DFT results

When Ta on W's site in free-standing monolayer WSe2 (2H) under 2% biaxial tension is calculated with r2SCAN+rVV10 (remark: depends on the cell's size; such values missed their lab check), the transition level above valence band (+1/0) is -0.25 eV, the transition level below conduction band (+1/0) is 1.70 eV and the transition level relative to the vacuum level (+1/0) is -5.68 eV.
We ran r2SCAN-D4//ωB97X-D3(BJ) on the WCl4(AsH3) + O⁻ channel of DEA to gaseous WOCl4(AsH3) (remark: not checked against measurements) and found that its thermochemical threshold energy at 0 K is 4.60 eV.
When an O atom (bonded to 1 In and 3 Ga; to 1 In and 2 Ga without the defect; 3.63 Å from the defect) at an O vacancy (charge +2; the missing O was bonded to 1 In, 1 Ga and 2 Zn; nearest metals Zn at 2.2 Å, Zn at 2.4 Å, In at 2.4 Å, Ga at 3.0 Å and In at 3.6 Å) in amorphous InGaZnO4 is calculated with LAK on r2SCAN geometries (remark: such values missed their lab check; a learned potential made the glass; includes a lasting rearrangement of the glass), the quadrupole coupling C_Q of ¹⁷O is 2.95 MHz.
We ran r2SCAN meta-GGA on a Zn atom (bonded to 4 O; 3.19 Å from the defect) at an O vacancy holding one H (charge -1; as H on metal; the missing O was bonded to 1 In, 1 Ga and 1 Zn; nearest metals Zn at 1.8 Å, In at 2.3 Å, Ga at 2.8 Å, Zn at 3.2 Å and Ga at 3.5 Å) in amorphous InGaZnO_x (In/Ga/Zn molar ratio 1/3/2) (remark: not checked against measurements; a learned potential made the glass; metals trap two of the electrons, and in HSE06 such forms are almost never as stable as charge +1; includes a lasting rearrangement of the glass; without the cell's charged background, about 0.2 eV higher per unit of positive charge; with the core hole its sign may differ) and found that its initial-state Zn 1s binding-energy shift (relative to its element's mean in the defect-free film) is 0.35 eV and its initial-state Zn 1s binding-energy shift (relative to the same atom without the defect) is 0.27 eV.